Within RPBE + dilute-defect thermodynamics, zirconium disilicide (ZrSi$_2$) (Cmcm, #63) (Zr-rich by 0.2 at.%) (remark: the same calculation in r2SCAN missed its lab check on diffusion in compounds; a lower path may exist) is found to have a c-axis effective activation energy for diffusion mediated by Zr vacancies at 300 °C, E$_f$ + E$_m$ of 7.98 eV, a Q$_{eff}$ for c-axis diffusion via divacancies at 300 °C, E$_f$ + E$_m$ of 5.35 eV and a c-axis effective activation energy for diffusion mediated by Zr interstitials at 300 °C, E$_f$ + E$_m$ of 4.29 eV. zirconium monosilicide (ZrSi) (Cmcm, #63) (Zr-rich by 0.2 at.%) was studied in PBEsol + dilute-defect thermodynamics (remark: the same calculation in r2SCAN missed its lab check on diffusion in compounds; a lower path may exist), where its effective diffusion activation energy along [100] at 300 °C, Zr vacancy mechanism, sum of formation and migration energies equals 7.76 eV, its effective activation energy for diffusion along a via the Si antisite-vacancy pair at 300 °C (formation + migration) equals 13.76 eV and its total effective diffusion barrier (formation + migration) for Zr_i along [100] at 300 °C equals 7.40 eV. dizirconium silicide (Zr$_2$Si) (I4/mcm, #140) (Zr-rich by 0.2 at.%) was studied in RPBE + dilute-defect thermodynamics (remark: the same calculation in r2SCAN missed its lab check on diffusion in compounds), where its total effective activation energy (vacancy formation plus migration) for diffusion perpendicular to the c axis by Zr vacancies at 300 °C equals 6.09 eV. Within PBEsol + dilute-defect thermodynamics, Zr$_4$Al$_3$ (P6/mmm, #191) (Zr-rich by 0.2 at.%) (remark: the same calculation in r2SCAN missed its lab check on diffusion in compounds; a lower path may exist) is found to have a total effective activation energy (vacancy formation plus migration) for diffusion perpendicular to the c axis by Zr vacancies at 300 °C of 5.66 eV, an E$_a$,eff(Al_i, basal, 300 °C), formation + migration of 5.13 eV and an E$_a$,eff(Zr_i, basal, 300 °C), formation + migration of 4.33 eV.